Simulation summary

compound; system; functional; remark; result
unsupported 5-cation-layer (111) slab cleaved from ferroelectric o-ZrO2 (Pca21); polar axis c, with 4 H2O taken up on each face per 46 Å² cell; r2SCAN+rVV10; not checked against measurements; "average M–O_2c bond length on the negative polar face 2.03 Å; avg. O Bader charge (bound to 2 cations, negative polar face) -1.29 e"
slab model of the tetragonal HfO2 (112) surface (P42/nmc, free-standing, 7 cation layers); indexed on a 3.6 × 3.6 × 5.2 Å cell, bare; r2SCAN+rVV10; not checked against measurements; "mean bond distance from surface O to its 2 nearest-neighbor cations 2.01 Å; average q_Bader of surface O bound to 2 cations -1.26 e; mean bond distance from surface O to its 3 nearest-neighbor cations 2.10 Å; average q_Bader of surface O bound to 3 cations -1.31 e"